Computed values

| formula | case | functional | remark | relative phase energy with the monoclinic film taken as zero [meV per formula unit] |
|---|---|---|---|---|
| P42/nmc-phase ZrO₂ whose cation sites are 6.25% La and whose O sites are 1.56% vacant, the vacancies compensating the dopant | clamped to the polar phase's (111) plane at +3% biaxial strain, in its own lowest orientation, one quasi-random Zr30La2O63 cell | DFT (PBEsol) | the same calculation in r2SCAN+rVV10 missed its lab check; the tetragonal cell is distorted, and is tetragonal only on average | 17.5 |
| polar Pca2₁ phase of Hf₀.₅Zr₀.₅O₂ with 6.25 cat.% Al and 6.25 cat.% Ta | clamped to the polar phase's (001) plane at +2% biaxial strain, in its own lowest orientation, one quasi-random Hf14Zr14Al2Ta2O64 cell | DFT-LDA | not checked against measurements | 61.3 |